We ran RPA@r²SCAN on rhombohedral tantalum tungsten carbide (TaW2C2) (space group R-3m) and found that its E_form is -0.27 eV per atom.
We ran WC on ZrHfSi (space group I4/mmm) and found that its E_form is -0.71 eV per atom.
We ran PET-OMat-S (machine-learned potential) on cubic intermetallic Cr2Co (space group Fd-3m) and found that its E_form is 0.28 eV per atom.
We ran AM05 on orthorhombic intermetallic Cr2Fe (space group Cmcm) (remark: doubtful: it includes the strain energy of another functional's geometry) and found that its E_form is 0.08 eV per atom.
When tetragonal intermetallic La5Ag4Al (space group P4/mmm) is calculated with OFR2 (remark: doubtful: it includes the strain energy of another functional's geometry), the E_form is -0.27 eV per atom.
When monoclinic intermetallic IrCo2Ni8 (space group C2/m) is calculated with DFT-PBEsol, the E_form is 0.01 eV per atom.
When Ti3NbSe8 (space group P-3m1) is calculated with BEEF-vdW (remark: doubtful: it includes the strain energy of another functional's geometry), the E_form is -1.01 eV per atom.
When orthorhombic AlGaS2Te (space group Pmm2) is calculated with DFT-r2SCAN, the E_form is -0.87 eV per atom.
We ran rev-vdW-DF2 on HfZr2PtSe8 (space group C2/m) and found that its E_form is -1.04 eV per atom.
We ran DFT-HSE06 on monoclinic La3AsS (space group P21/m) and found that its E_form is -1.59 eV per atom.
We ran DFT-r2SCAN on cubic Pb6SiS8 (space group F-43m) and found that its E_form is -0.56 eV per atom.
When orthorhombic silver aluminum telluride (AgAlTe2) (space group Amm2) is calculated with OFR2 (remark: doubtful: it includes the strain energy of another functional's geometry), the E_form is -0.27 eV per atom.
When tetragonal AlZnSbO (space group P4/nmm) is calculated with DFT-r2SCAN, the E_form is -0.99 eV per atom.
We ran DFT-PBEsol on tetragonal Zr2V2SiGe (space group I4mm) and found that its E_form is -0.76 eV per atom.
When monoclinic scandium hafnium titanium nitride (ScHfTi2N4) (space group P2/m) is calculated with DFT-PBEsol, the E_form is -2.01 eV per atom.
We ran DFT-r2SCAN on rhombohedral molybdenum gallium oxide (MoGaO2) (space group R-3m) and found that its E_form is -1.46 eV per atom.
When Sc4SbS2 (space group Cmcm) is calculated with PET-OMAD-S (machine-learned potential), the E_form is -1.52 eV per atom.
When orthorhombic intermetallic TaWCo3Ni3 (space group Amm2) is calculated with r²SCAN+rVV10 (remark: doubtful: it includes the strain energy of another functional's geometry), the E_form is -0.09 eV per atom.
We ran DFT-r2SCAN on RbHg2AlTe4 (space group I222) and found that its E_form is -0.57 eV per atom.
We ran DFT-HSE06 on tetragonal lutetium scandium indium nitride (Lu2ScInN) (space group P4/mmm) (remark: doubtful: it includes the strain energy of another functional's geometry) and found that its E_form is -1.12 eV per atom.
We ran MACE-MPA-0 (machine-learned potential) on tetragonal yttrium scandium aluminum carbide (YSc2AlC) (space group P4/mmm) and found that its E_form is -0.54 eV per atom.
We ran WC on Cs2Sr2PAs (space group P4mm) (remark: doubtful: it includes the strain energy of another functional's geometry) and found that its E_form is -0.79 eV per atom.
When NbTe4 (space group P4/mcc) is calculated with rVV10 (remark: doubtful: it includes the strain energy of another functional's geometry), the E_form is -0.23 eV per atom.
When orthorhombic potassium gold zirconium telluride (K2Au2ZrTe4) (space group C222) is calculated with DFT (LDA) (remark: doubtful: it includes the strain energy of another functional's geometry), the E_form is -0.62 eV per atom.
We ran r²SCAN+SOC on orthorhombic intermetallic AuZnGa2 (space group Cmcm) (remark: doubtful: it includes the strain energy of another functional's geometry) and found that its E_form is -0.12 eV per atom.
When monoclinic Sr6AsP2At3 (space group C2/m) (C2/m ordering, 33% unlike pairs) is calculated with DFT-PBEsol, the E_form is -1.42 eV per atom.
When Fe5Ni6Al (space group Immm) is calculated with BLYP (remark: doubtful: it includes the strain energy of another functional's geometry), the E_form is -0.10 eV per atom.
We ran PET-OMat-S (machine-learned potential) on monoclinic Al6Te2S (space group C2/m) and found that its E_form is -0.03 eV per atom.
We ran DFT-HSE06 on hexagonal indium lead antimonide (InPbSb) (space group P63mc) (remark: doubtful: it includes the strain energy of another functional's geometry) and found that its E_form is -0.01 eV per atom.
When trigonal Ge2SnSSe2 (space group P-3m1) is calculated with DFT-HSE06 (remark: doubtful: it includes the strain energy of another functional's geometry), the E_form is -0.20 eV per atom.
We ran SevenNet-0+D3(BJ) (machine-learned potential) on C4H11NO2Se (space group Pmn21) and found that its E_form is -0.30 eV per atom.
When trigonal VTi2Si2C5 (space group P3m1) is calculated with DFT-PBEsol, the E_form is -0.02 eV per atom.